r2SCAN gives niobium vanadium selenide (Nb3VSe6) (#182) an average net Bader charge per Nb atom of 1.37 e, an average net Bader charge per V atom of 1.31 e and an average net Bader charge per Se atom of -0.91 e. r2SCAN gives Na4Cr2O8·3H2O (#43) an average net Bader charge per Na atom of 0.90 e, an average net Bader charge per Cr atom of 2.19 e, an average net Bader charge per O atom of -1.06 e and an average net Bader charge per H atom of 0.62 e. r2SCAN+U gives calcium iron fluoride (CaFe2F10) (#7) an average net Bader charge per Ca atom of 1.73 e, an average net Bader charge per Fe atom of 2.25 e and an average net Bader charge per F atom of -0.62 e. r2SCAN+rVV10 predicts that half-Heusler YPtBi has an average net Bader charge per Y atom of 1.75 e, an average net Bader charge per Pt atom of -1.55 e and an average net Bader charge per Bi atom of -0.20 e. r2SCAN gives intermetallic Nb6InSn (#200) an average net Bader charge per Nb atom of 0.29 e, an average net Bader charge per In atom of -0.79 e and an average net Bader charge per Sn atom of -0.98 e. r2SCAN gives intermetallic BaAg2AuZn (#44) an average net Bader charge per Ba atom of 1.33 e, an average net Bader charge per Ag atom of -0.30 e, an average net Bader charge per Au atom of -0.88 e and an average net Bader charge per Zn atom of 0.15 e. r2SCAN predicts that hafnium titanium niobium carbide (Hf2TiNbC4) (#10) has an average net Bader charge per Hf atom of 2.03 e, an average net Bader charge per Ti atom of 1.80 e, an average net Bader charge per Nb atom of 1.93 e and an average net Bader charge per C atom of -1.95 e. r2SCAN+rVV10 gives C26H20N2 (#5) an average net Bader charge per C atom of 0.06 e, an average net Bader charge per H atom of 0.05 e and an average net Bader charge per N atom of -1.29 e. r2SCAN gives tungsten hydride (WH) (#194) an average net Bader charge per W atom of 0.46 e and an average net Bader charge per H atom of -0.46 e. r2SCAN gives intermetallic ZnIn2Ga3 (#8) an average net Bader charge per Zn atom of -0.17 e, an average net Bader charge per In atom of 0.27 e and an average net Bader charge per Ga atom of -0.12 e. r2SCAN predicts that intermetallic LaMg2Ag4 (#139) has an average net Bader charge per La atom of 1.53 e, an average net Bader charge per Mg atom of 1.48 e and an average net Bader charge per Ag atom of -1.12 e. r2SCAN+rVV10 predicts that Hg9O2F14 (P-3) has an average net Bader charge per Hg atom of 1.29 e, an average net Bader charge per O atom of -0.93 e and an average net Bader charge per F atom of -0.70 e.